Simulation summary

Calculations on the band of the Si-Si stretch of SiH2 bonded to two Si (mixed with the Si-Si stretch of SiH3 bonded to Si; motion of the slab's own bonds; one mode per cell) at the reacting site after the step Si2H6(g) → Si2H5* + H* (at an adatom and the nearest rest atom (bare Si and bare Si)) on clean Si(111)-2×2 with adatoms (A_cell = 1.5 nm²) with PBEsol (remark: the product may have lower forms) yield a d_avg of the bonds involved in the stretching mode of 2.346 Å. Calculations on the band of the symmetric N-H stretch of weakly hydrogen-bonded NH2 bonded to Si (the higher in wavenumber of 2 such; 3 modes per cell) at the reacting site before the step N-H* + HfCl4 → N-HfCl3* + HCl on α-cristobalite SiO2(101) surface with 4.9 NH2/nm² (A_cell = 1.6 nm²) with r2SCAN+rVV10 (remark: one of several forms of this termination) yield a d_avg of the bonds involved in the stretching mode of 1.015 Å, a Cartesian IFC between the bonded atoms in the bond direction of 40.7 eV/Å² and a HB length (H...N) of 2.47 Å. Calculations on the band of the Al-N stretch of NH2 bonded to Al (mixed with the motion of the slab's own bonds; wag of NH2 bonded to Al; the lower in wavenumber of 2 such; 11 modes per cell) on AlN(0001), with NH2 on three in four of the top Al atoms and NH3 on the rest (1.0 nm² cell) with PBEsol (remark: the slab has an unscreened polarization field) yield a d_avg of the bonds involved in the stretching mode of 1.868 Å. Calculations on the band of the O-H stretch of hydrogen-bonded OH bonded to Si (3 modes per cell) at the reacting site before the step O-H* + SiMe3(NMe2) → O-SiMe3* + HNMe2 on OH-terminated 4H-SiC(0001) (one OH per surface Si atom) (A_cell = 1.0 nm²) with r2SCAN+rVV10 (remark: an idealized termination) yield a d_avg of the bonds involved in the stretching mode of 0.971 Å, a Cartesian IFC between the bonded atoms in the bond direction of 45.4 eV/Å² and a HB length (H...O) of 2.14 Å. With r2SCAN+rVV10, we obtain for the band of the antisymmetric Si-N stretch of NH bonded to two Si (mixed with the bend of NH bonded to two Si; motion of the slab's own bonds; 9 modes per cell) on (0001)-oriented β-Si3N4 with 6.0 NH2 and 6.0 NH surface species per nm² (A_cell = 1.5 nm²) a d_avg of the bonds involved in the stretching mode of 1.709 Å, a Cartesian IFC between the bonded atoms in the bond direction of 20.4 eV/Å² and an assigned motion's contribution to the vibrational band of 60 %. Calculations on the band of the antisymmetric C-H stretch of CH3 bonded to Ru and Si (2 modes per cell) at the reacting site before the step Cl* + SiMe3* → SiMe3Cl (earlier: SiMe3Cl dissociates at its bond to Cl) on clean Ru(0001) (A_cell = 1.0 nm²) with PBEsol yield a d_avg of the bonds involved in the stretching mode of 1.103 Å. Calculations on the band of the antisymmetric Ga-F stretch of F bonded to two Ga (mixed with the skeletal bend at Ga bonded to two F and three O; 4 modes per cell) on fluorinated β-Ga2O3(010), with 2.9 terminal F and 8.7 bridging F per nm² (A_cell = 1.4 nm²) with PBEsol yield a d_avg of the bonds involved in the stretching mode of 1.854 Å. With PBEsol, we obtain for the band of the symmetric C-H stretch of CH3 bonded to C (3 modes per cell) at the reacting site after the step Ge-H* + Hf(NEtMe)4 → Ge-Hf(NEtMe)3* + HNEtMe on hydrogen-terminated germanium (100)-(2×1) with one hydrogen atom at each end of every dimer (A_cell = 1.3 nm²) (remark: the product may have lower forms) a d_avg of the bonds involved in the stretching mode of 1.103 Å.